DFT results

r²SCAN+U gives KMn(SO4)2 (space group P-1) a magnetization of 0.28 T.